First-principles data

According to RPBE, Ni/TiN(111) (Ti-terminated, clean), single adatom (not reacted with the substrate) (remark: the same calculation in r2SCAN+rVV10 missed its lab check; the program warned about an electronic state; the slab's magnetism may be an artefact) has an energy released on adsorbing a free atom from vacuum (positive if exothermic) of 4.15 eV.
According to rev-vdW-DF2, an isolated Fe atom on H–Si(111) with one H bonded to every outermost Si atom (not restricted to non-reactive adsorption) (remark: the same calculation in r2SCAN+rVV10 missed its lab check; it reacts with the surface, and a lower structure may well be missing) has an energy released on adsorbing a free atom from vacuum (positive if exothermic) of 2.80 eV.
According to r2SCAN+rVV10, a Sn adatom on Cu(100) (not reacted with the substrate) (remark: this method missed its lab check) has an energy released on adsorbing a free atom from vacuum (positive if exothermic) of 4.02 eV.
At the HSE06+D3(BJ)//r2SCAN+rVV10 level, a single Al adatom on hydroxylated α-Al2O3(0001), with 15.3 bridging OH per nm² (unreacted with the surface) (remark: the same calculation in r2SCAN+rVV10 missed its lab check) shows an energy released on adsorbing a free atom from vacuum (positive if exothermic) of 1.44 eV.
According to DFT-PBEsol, a lone W adatom on the Ru(0001)-(1×1)-H surface with H at the fcc sites (not restricted to non-reactive adsorption) (remark: the same calculation in r2SCAN+rVV10 missed its lab check; it reacts with the surface, and a lower structure may well be missing) has an energy released on adsorbing a free atom from vacuum (positive if exothermic) of 5.86 eV.
According to rev-vdW-DF2, a single Co adatom on chlorinated monoclinic HfO2(-111), with 2.3 terminal Cl and 6.9 bridging Cl per nm² (not restricted to non-reactive adsorption) (remark: the same calculation in r2SCAN+rVV10 missed its lab check; it reacts with the surface, and a lower structure may well be missing) has an energy released on adsorbing a free atom from vacuum (positive if exothermic) of 2.32 eV.
At the DFT-PBEsol level, a single In adatom on monolayer h-BN (not reacted with the substrate) (remark: the same calculation in r2SCAN+rVV10 missed its lab check) shows an energy released on adsorbing a free atom from vacuum (positive if exothermic) of 0.22 eV.
According to DFT-PBEsol, a single Pt adatom on a free monolayer of MoS2, with one top S in 16 missing (not reacted with the substrate) (remark: the same calculation in r2SCAN+rVV10 missed its lab check; the program warned about an electronic state) has an energy released on adsorbing a free atom from vacuum (positive if exothermic) of 6.13 eV.
At the DFT-PBEsol level, a single Rh adatom on α-cristobalite SiO2(101) with 4.9 single silanols per nm² (not reacted with the substrate) (remark: the same calculation in r2SCAN+rVV10 missed its lab check; may include a change of the surface itself) shows an energy released on adsorbing a free atom from vacuum (positive if exothermic) of 1.84 eV.
According to DFT-PBEsol, a single Au adatom on W(110) (unreacted with the surface) (remark: the same calculation in r2SCAN+rVV10 missed its lab check) has an energy released on adsorbing a free atom from vacuum (positive if exothermic) of 4.12 eV.
At the DFT-PBEsol level, an individual Pt adatom on the bare Ta-terminated (0001) face of θ-phase TaN (not reacted with the substrate) (remark: the same calculation in r2SCAN+rVV10 missed its lab check; the program warned about an electronic state) shows an energy released on adsorbing a free atom from vacuum (positive if exothermic) of 7.73 eV.